Simulation summary

PET-OMAD-S (machine-learned potential) gives tetragonal Cs$_2$Mg$_2$PAs (#99) a lowest q = 0 optical phonon frequency ν$_{opt}$ (minus sign if imaginary) of 57.87 cm^-1. PET-OMat-S (machine-learned potential) gives cubic ScIrCoAl (#216) a lowest q = 0 optical phonon frequency ν$_{opt}$ (minus sign if imaginary) of 177.3 cm^-1. r²SCAN gives rhombohedral Ti$_5$Si (#155) a lowest q = 0 optical phonon frequency ν$_{opt}$ (minus sign if imaginary) of 136.2 cm^-1. GGA-PBEsol predicts that tetragonal TaIr$_2$Ga (#139) has a lowest q = 0 optical phonon frequency ν$_{opt}$ (minus sign if imaginary) of 110.8 cm^-1. GGA-PBEsol gives InGa6As5Sb2 (Imm2) (-1% biaxial strain in the (001) plane) a lowest q = 0 optical phonon frequency ν$_{opt}$ (minus sign if imaginary) of 30.55 cm^-1. GGA-PBEsol gives orthorhombic Ag$_3$PS$_4$ (#31) (+1% biaxial strain in the (100) plane) a lowest q = 0 optical phonon frequency ν$_{opt}$ (minus sign if imaginary) of 31.97 cm^-1. GGA-PBEsol gives Ga2InAlS4Se2 (#1) ([010] axis strained uniaxially by +0.8%) a lowest q = 0 optical phonon frequency ν$_{opt}$ (minus sign if imaginary) of 37.67 cm^-1. GGA-PBEsol predicts that AgAuSn8 (C222) (+1% biaxial strain in the (100) plane) has a lowest q = 0 optical phonon frequency ν$_{opt}$ (minus sign if imaginary) of 25.78 cm^-1.